Simulation summary

compound & space group & case & experiment & method & remark & result \\
\hline
intermetallic NbAu2Zn3 (101) surface & P4/mmm, tetragonal & 11.1 Å thin film & - & r²SCAN & - & mean distance to the closest neighbouring atom 2.652 angstrom; slab thickness d between the centres of the outermost atoms 10.47 angstrom; minimum interatomic distance 2.624 angstrom \\
In2Ga2BAs5 & Cm, monoclinic & - & - & r²SCAN & - & atomic volume 22.8 A^3/atom \\
intermetallic Au5Zn2Al2 (001) surface & C2/m, monoclinic & 10.4 Å thin film & - & HSE & - & DOS within ~0.2 eV of E_F 0.215 states/eV per atom \\
NbVI6 (niobium vanadium iodide) & P-31m, trigonal & - & - & PBE0 & doubtful & calculated widest DOS gap near the Fermi level E_F 1.714 eV; calculated gap between the highest occupied and lowest unoccupied levels 1.714 eV \\
Zr3S2Te4 & P3m1, trigonal & Nb_Zr (site 2 of 3), on 1 of 12 sublattice sites & - & r2SCAN+D3(BJ)-ATM & doubtful & DOS within ~0.4 eV of E_F 0.299 states/eV per atom \\
Ru2Al3 & I4/mmm & Pb substituting for Ru, 1 in 18 & - & GGA-PBEsol & - & substitutional energy 3.31 eV \\
Fe13Si2 & C2/m & (100) surface, 11.3 Å film & - & HSE & - & calculated energy gap 0.00 eV \\
intermetallic V2W & Fd-3m, cubic & - & - & PET-OMat-S (machine-learned potential) & - & K_0 225 GPa \\
intermetallic MnFe2Al3 & P4/mmm, tetragonal & - & - & HSE & - & magnetization M 0.48 μB/atom \\
B1 AlN & - & Au_Al, on 1 of 16 sublattice sites & undoped AlN (phase not stated): band gap 6.2 eV (298 K, second group's measurement, ±0.1 eV, optical absorption) & OFR2 & - & calculated widest DOS gap near the Fermi level E_F 2.405 eV; calculated gap between the highest occupied and lowest unoccupied levels 0.312 eV \\
LaIrSbO (100) surface & P4/nmm, tetragonal & 8.4 Å thin film & - & TM & - & DOS within ~0.2 eV of E_F 0.237 states/eV per atom \\
Cs4RuO4 & C2/m & - & - & r²SCAN & - & atomic volume 24.7 A^3/atom \\
FeGa2Al6 & - & (10-10) film, about 12 Å thick (on the ordered crystal's own axes), with In for the outermost Al & - & GGA-PBEsol & - & WF 4.31 eV \\
LuHOSe & P2_1/m, monoclinic & - & - & GGA-PBEsol & - & K_0 71 GPa \\
AgZn4 & I4/mmm & - & - & r²SCAN & - & a-axis length 2.761 angstrom; c lattice constant 19.40 angstrom \\
intermetallic Ir2CuAl4 & R-3m, rhombohedral & - & - & MACE-MPA-0 (machine-learned potential) & - & stiffness matrix element C44 39.47 GPa; Poisson's ratio (Hill) 0.347; polycrystalline longitudinal sound velocity 5.180 km s⁻¹; polycrystalline transverse sound velocity 2.505 km s⁻¹; Debye temperature from elastic constants 340.8 K \\
Po3Bi2 & R-3m, rhombohedral & 2D form, 2-layer-thick film & - & rev-vdW-DF2 & - & electron affinity χ 4.80 eV \\
Pb3O4 (lead oxide) & Pbam, orthorhombic & Tl_Pb (site 1 of 2), 16.7% Tl substitution & undoped Pb3O4 (red lead, P42/mbc): band gap 2.25 eV & HSE & - & calculated widest DOS gap near the Fermi level E_F 1.368 eV; calculated gap between the highest occupied and lowest unoccupied levels 0.000 eV \\
Ag2BrI & P63mc & sheet, 1 layer & - & PBE0@PBE & doubtful & electron affinity χ 3.69 eV \\
Sc2S3 (scandium sulfide) & Fddd, orthorhombic & (010)-oriented surface, 10.3 Å thin film & - & HSE & - & surface formation energy 0.50 J/m² \\
ordered Sr0.8Ca0.2S & I4/mmm, tetragonal & - & - & r2SCAN+rVV10 & - & atomic volume 26.4 A^3/atom \\
RuCo4Ni & Amm2 & (010) surface, 6.3 Å film & - & r²SCAN & - & magnetization M 1.66 μB/atom \\
Zr2TiCN2 & P3m1 & Ta substituting for Zr (next to 3 C and 3 N), 1 in 8 & - & TM & - & DOS within ~0.4 eV of E_F 0.337 states/eV per atom \\
Sc2Ni6Si & P-3m1 & (0001) surface, 10.6 Å film & - & PET-OMat-S (machine-learned potential) & - & surface formation energy 1.53 J/m² \\